Simulation summary

When YPt8 (space group I4/mmm) is calculated with DFT (r2SCAN), the ρ is 18.86 g/cm^3, the energy above the convex hull of competing phases is 50 meV/atom, the atomization energy per atom is 5.95 eV per atom and the electronic density of states at the Fermi level N(EF) is 1.07 per eV per atom.
We ran r2SCAN+rVV10 on Pb2AlHf4N2 (space group P63/mmc) and found that its ρ is 11.81 g/cm^3, its energy above the convex hull of competing phases is 76 meV/atom, its atomization energy per atom is 6.12 eV per atom and its electronic density of states at the Fermi level N(EF) is 0.31 per eV per atom.